Calculated properties

compound; system; method; result
gaseous VO(OMe)3; name: trimethoxooxovanadium; ωB97X-D3(BJ); "net atomic charge of vanadium in the Hirshfeld scheme 0.62 e; Hirshfeld (stockholder) charge of the terminal O directly attached to the central V -0.31 e; Hirshfeld q(OMe) per ligand -0.11 e"
gaseous V(NEtMe)4⁺; singlet, cation of: tetrakis(ethylmethylamido)vanadium; ωB97X-D3(BJ); "net atomic charge of vanadium in the Hirshfeld scheme 0.49 e; Hirshfeld charge on each ethylmethylamido ligand 0.13 e"
gaseous V(NMe2)2; name: bis(dimethylamido)vanadium; ωB97X-D3(BJ); "net atomic charge of vanadium in the Hirshfeld scheme 0.29 e; Hirshfeld charge on each NMe2 ligand -0.15 e; net Hirshfeld spin population at the V site 2.91; Hirshfeld spin population per dimethylamido ligand 0.05"
gaseous VO2⁻; triplet, anion of: vanadium dioxide; ωB97X-D3(BJ); "net atomic charge of vanadium in the Hirshfeld scheme 0.07 e; Hirshfeld charge on each O atom -0.54 e; net Hirshfeld spin population at the V site 2.06; spin population (Hirshfeld) of each oxygen atom -0.03"
gaseous VO(OiPr)2⁻; triplet, anion of: diisopropoxooxovanadium; ωB97X-D3(BJ); "net atomic charge of vanadium in the Hirshfeld scheme 0.33 e; Hirshfeld (stockholder) charge of the terminal O directly attached to the central V -0.51 e; Hirshfeld charge on each isopropoxo ligand -0.41 e; net Hirshfeld spin population at the V site 1.93; Hirshfeld spin density on the terminal O of the central V atom -0.07; Hirshfeld spin population on each isopropoxo ligand 0.07"
gaseous VO2; name: vanadium dioxide; ωB97X-D3(BJ); "net atomic charge of vanadium in the Hirshfeld scheme 0.81 e; Hirshfeld charge on each O atom -0.41 e; net Hirshfeld spin population at the V site 1.02; spin population (Hirshfeld) of each oxygen atom -0.01"
gaseous V(O)Me3⁻; doublet, anion of: trimethyloxovanadium; ωB97X-D3(BJ); "net atomic charge of vanadium in the Hirshfeld scheme 0.35 e; net atomic charge of oxygen in the Hirshfeld scheme -0.45 e; lowest net Hirshfeld charge of an individual CH₃ ligand -0.30 e; most positive methyl ligand charge (Hirshfeld) -0.29 e; net Hirshfeld spin population at the V site 0.99; net Hirshfeld spin population at the O site -0.05"
gaseous VO(OiPr)3⁺; doublet, cation of: triisopropoxooxovanadium; ωB97X-D3(BJ); "net atomic charge of vanadium in the Hirshfeld scheme 0.63 e; Hirshfeld (stockholder) charge of the terminal O directly attached to the central V -0.26 e; least positive Hirshfeld charge on one isopropoxo ligand 0.08 e; most positive Hirshfeld charge on one isopropoxo ligand 0.46 e; net Hirshfeld spin population at the V site -0.03; Hirshfeld spin density on the terminal O of the central V atom 0.03"